{"formula": "rhombohedral Mg2Cd3S3Se2", "sg": "R3m, rhombohedral", "case": "biaxially strained by -3% in the (0001) plane", "xc": "OFR2", "energy relative to the unstrained cell [meV/atom]": 14.31, "mean in-plane stress, positive in tension [GPa]": -2.948}
{"formula": "monoclinic BaSr2Pb3Se6", "sg": "C2/m, monoclinic", "xc": "PBEsol", "static permittivity": 26.8}
{"formula": "tetragonal YPtGe3", "sg": "I4mm, tetragonal", "xc": "PBEsol", "volume [Å³ per atom]": 19.1}
{"formula": "CaMgRh2Ge2", "sg": "P-3m1", "xc": "BEEF-vdW", "energy of formation [eV per atom]": -0.66}